Calculated properties

We ran r2SCAN on Ga2BeSiN4 (#33) and found that its calculated density is 4.95 g/cc, its formation energy with respect to competing phases is 29 meV atom⁻¹ and its atomisation energy per atom is 5.16 eV per atom.

When 2H-barium manganite (#194) is calculated with r2SCAN+U, the incompressibility is 92 GPa.

When Mn2GaC MAX phase (P63/mmc) is calculated with r2SCAN, the mean atomic volume is 11.3 A^3/atom.

We ran r2SCAN on SrRu2Si (P21/m) and found that its calculated density is 6.02 g/cc, its formation energy with respect to competing phases is 87 meV atom⁻¹, its atomisation energy per atom is 5.16 eV per atom and its electronic density of states at the Fermi level N(EF) is 0.50 per eV per atom.

When AlLi3S2 (#164) is calculated with r2SCAN, the calculated band gap Eg is 0.68 eV.

We ran r2SCAN on the (104) surface of Mo3Cr (P4/nmm) and found that its E_vac − EF is 4.58 eV.

When Mg2AsBr(110) surface (#122) is calculated with r2SCAN, the E_surf is 0.48 J/m².

When Ge3Se4 (#19) is calculated with r2SCAN+rVV10, the net magnetic moment μ is 0.00 μ_B/atom.

When Si3As2Se3 (#2) is calculated with r2SCAN+rVV10, the calculated density is 3.90 g/cc, the formation energy with respect to competing phases is 42 meV atom⁻¹ and the atomisation energy per atom is 3.88 eV per atom.

We ran r2SCAN on SrLa2CuO5 (P4/mbm) (remark: the magnetic order is undecided) and found that its net magnetic moment μ is 0.00 μ_B/atom.

When the (107) surface of Y7Zn2H10 (I4/mmm) is calculated with PBEsol, the E_surf is 1.15 J/m².

When AlGa2ScO6 (#146) is calculated with r2SCAN, the incompressibility is 219 GPa.

When ordered Hg0.5Zn0.5As2 (#5) is calculated with QSGW, the minimum direct band gap (QSGW) is 1.58 eV.

When IrTh3O4H4 (#123) is calculated with r2SCAN+rVV10, the calculated density is 11.01 g/cc, the formation energy with respect to competing phases is 107 meV atom⁻¹, the atomisation energy per atom is 6.24 eV per atom and the electronic density of states at the Fermi level N(EF) is 0.15 per eV per atom.

When CuAuGeSe3 (I222) is calculated with r2SCAN+rVV10, the calculated density is 6.95 g/cc, the formation energy with respect to competing phases is 78 meV atom⁻¹, the atomisation energy per atom is 3.52 eV per atom and the electronic density of states at the Fermi level N(EF) is 0.05 per eV per atom.

In the lab, Bi (amorphous) shows a superconducting temperature of 6 K (approximate value). We ran isotropic Eliashberg theory in r2SCAN on bismuth (#164) and found that its isotropic Eliashberg Tc (r2SCAN) is 0.0 K.